Calculated properties

Formula & Space group & Case & Method & Mean transverse strain ε_trans [%] \\
\hline
4H-ZnS & P6_3mc, No. 186 & uniaxial [11-20] strain of -1.2% & r2SCAN meta-GGA & 0.345 \\
trigonal Pt2 Se3 Te1 & P3m1, No. 156 & uniaxial [1-100] strain of -1% & r²SCAN+D3(BJ) & 0.548 \\
tetragonal C1 Fe1 Y2 Zn1 & P4/mmm, No. 123 & uniaxial [110] strain of +2.4% & r2SCAN meta-GGA & -0.696 \\
orthorhombic Ba1 Cu3 O4 & Cmmm, No. 65 & uniaxial [001] strain of +3% & r2SCAN meta-GGA & -0.244 \\
paraelectric BaAl2O4 & - & uniaxial [1-100] strain of +1.5% & HSE06 hybrid DFT & -0.398 \\
tetragonal As1 B2 N1 & P-4m2, No. 115 & uniaxial [001] strain of -0.8% & HSE06 hybrid DFT & 0.173 \\
rhombohedral Cu1 Ir1 Sr1 Zn1 & R3m, No. 160 & uniaxial [1-100] strain of -1.5% & r2SCAN meta-GGA & 0.415 \\
rhombohedral Sb2 Se2 Te1 & R3m, No. 160 & uniaxial [0001] strain of -3% & r²SCAN+D3(BJ) & 0.629 \\
Zn2STe & P3m1 & +3% uniaxial strain along [0001] & r2SCAN meta-GGA & -0.654 \\
tetragonal Au1 Ga1 Te2 & I-42d, No. 122 & uniaxial [110] strain of +2.4% & DFT (PBEsol) & -0.796 \\
hexagonal Cu1 La1 Si1 & P6_3/mmc, No. 194 & uniaxial [11-20] strain of -1.5% & r2SCAN meta-GGA & 0.442 \\
β-Sn & I4_1/amd, No. 141 & uniaxial [001] strain of +1% & r2SCAN meta-GGA & -0.251 \\